DFT results

formula; system; method; remark; VBM at Γ relative to the vacuum level above [eV]; contribution of layer 1 from the bottom to the valence band maximum [%]; contribution of layer 2 from the bottom to the valence band maximum [%]; CBM at K vs. vacuum (top surface) [eV]; CBM weight on layer 1 from the bottom [%]; CBM weight on layer 2 from the bottom [%]
AbA BcB-stacked Janus bilayer WSSe (S-W-Se/Se-W-S); vertical pressure Pz = 1 GPa, site labels in bottom-up order, uppercase anions; HSE06 on r2SCAN+rVV10 geometries; not checked against measurements; -6.022; 45; 55; -4.059; 100; 0.00